compound & symmetry & system & functional & result \\
\hline
RhPt$_2$Ga$_2$ intermetallic & P$\bar{3}$m1 & - & PET-OMat-S (machine-learned potential) & shear modulus (VRH average) 53.97 GPa; polycrystalline Young's modulus (Hill) 145.9 GPa; elastic tensor component C$_{11}$ 242.5 GPa; elastic tensor component C$_{12}$ 124.8 GPa; elastic tensor component C$_{13}$ 124.6 GPa; elastic tensor component C$_{33}$ 239.1 GPa \\
Nb$_7$Au intermetallic & P4/mmm & B$_{\mathrm{i}}$[0], 32-atom cell, Au-rich & DFT (PBEsol) & formation energy E$_f$ 0.64 eV \\